NbMo₄ [No. 69], (0 1 0) slab, 4.5 Å thin film by HISS (remark: doubtful: it includes the strain energy of another functional's geometry) → surface energy 3.2 J/m²
U2Ir2Sn [P4/mbm], (100) surface, 11.4 Å film by BEEF-vdW (remark: doubtful: it includes the strain energy of another functional's geometry) → surface energy 1.6 J/m²
HfO2 [Pbcn], (010) surface, 11.4 Å film by HSE06 → surface energy 1.4 J/m²
La₄Ag₃Sn [No. 139], (1 0 0) slab, 13.5 Å thin film by LDA (remark: doubtful: it includes the strain energy of another functional's geometry) → surface energy 0.9 J/m²
Sr₂ZnNAs [No. 11], (1 0 0) slab, 6.5 Å thin film by PBEsol+U (remark: doubtful: it includes the strain energy of another functional's geometry) → surface energy 0.6 J/m²
Pt₅Al [No. 12], (1 0 0) slab, 5.7 Å thin film by MEAM (force field) → surface energy 2.3 J/m²
YPt₂Ga [No. 194], (112̄0) slab, 10.8 Å thin film by r2SCAN-L (remark: doubtful: it includes the strain energy of another functional's geometry) → surface energy 1.3 J/m²
NiCu₃ [No. 187], (112̄0) slab, 6.2 Å thin film by PET-OMat-S (machine-learned potential) → surface energy 1.9 J/m²
CdHg4SSe4 [Imm2], (100) surface, 8.6 Å film by r2SCAN → surface energy 0.2 J/m²
Ba₂Pd₆AlSb [No. 166], (112̄0) slab, 13.7 Å thin film by r2SCAN+SOC (remark: doubtful: it includes the strain energy of another functional's geometry) → surface energy 0.9 J/m²
ScPt3Al2 [P63/mmc], (10-10) surface, 7.4 Å film by PBEsol → surface energy 2.1 J/m²
Hg₃S₂Te [No. 9], (0 1 0) slab, 19.4 Å thin film by MS-PBEl (remark: doubtful: it includes the strain energy of another functional's geometry) → surface energy 0.1 J/m²